First-principles data

Q: What does r2SCAN give for orthorhombic SrInP in No. 62?
A: The volume per atom is 27.8 Å3/atom.

Q: What does vdW-DF2 give for cobalt-site iron in wurtz-kesterite Li₂CoSnS₄ (substitution level 1/4)?
A: The total spin magnetic moment of the cell is 13 Bohr magnetons and the largest atomic spin magnetic moment is 3.273 Bohr magnetons.

Q: What does HSE06 give for manganese-site beryllium in AlB2-type manganese diboride (substitution level 1/8)?
A: The mean density of states in a window of roughly ±0.4 eV centred on EF is 0.096 states/eV per atom, the degree of spin polarisation around EF is -9.93 %, the total spin magnetic moment of the cell is 4.781 Bohr magnetons and the largest atomic spin magnetic moment is 3.738 Bohr magnetons.

Task: estimate the LDA result for tetragonal CaZnSi₂N₄ in No. 82.
Answer: formation enthalpy -1.52 eV per atom

Q: What does r2SCAN give for trigonal MgMoF₆ in No. 163?
A: The largest atomic spin magnetic moment is 1.289 Bohr magnetons.

Task: estimate the PBEsol result for neutral interstitial nitrogen in cubic V₆GeSb in No. 200 (calculated in a cell of 32 atoms).
Answer: mean density of states in a window of roughly ±0.4 eV centred on EF 0.920 states/eV per atom

Q: What does r2SCAN give for aluminum-site chromium in 3R-silver aluminate (substitution level 1/16)?
A: The total spin magnetic moment of the cell is 3 Bohr magnetons and the largest atomic spin magnetic moment is 2.561 Bohr magnetons.

Task: estimate the vdW-DF3-opt2 result for the (11-20) surface of SrHOCl in P63mc (10.3 Å film).
Answer: EA 2.08 eV

Q: What does PET-MAD-S 1.6 (machine-learned potential) give for rhombohedral V₃Mo₂ in No. 166?
A: The B0 is 176 GPa.

Q: What does MACE-MPA-0 (machine-learned potential) give for orthorhombic Co₅GaBC in No. 44?
A: The aggregate shear-wave velocity VS is 3.177 km s⁻¹ and the elastic Debye temperature θD is 498.3 K.

Q: What does DSH give for a neutral vacant iodine site (site 1 of 2) in hexagonal silver iodide in No. 186 (calculated in a cell of 32 atoms) (remark: doubtful)?
A: The computed largest energy gap near the Fermi level is 1.091 eV, the total spin magnetic moment of the cell is 0.500 Bohr magnetons and the largest atomic spin magnetic moment is 0.070 Bohr magnetons.
As measured, undoped AgI (phase not stated) has a band gap of 2.8 eV (298 K).

Task: estimate the HSE06+D3(BJ) result for monoclinic TiPt₃S₃Se₅ in No. 8.
Answer: computed electronic band gap 0.57 eV

Task: estimate the PBEsol result for Al3GaN4 in I-42m.
Answer: B0 198 GPa

Q: What does r²SCAN+D3(BJ)-ATM give for an orthorhombic CaMg₅Ag₂(010) slab in No. 71 (13.0 Å thick film)?
A: The mean density of states in a window of roughly ±0.2 eV centred on EF is 0.506 states/eV per atom.

Task: estimate the PBEsol result for a tetragonal CaPd₂Au₄(101) slab in No. 139 (12.7 Å thick film).
Answer: surface energy 1.29 J/m^2

Q: What does revTPSS give for cubic CoMn in No. 221?
A: The mean density of states in a window of roughly ±0.4 eV centred on EF is 0.792 states/eV per atom, the degree of spin polarisation around EF is 75.83 % and the largest atomic spin magnetic moment is 2.902 Bohr magnetons.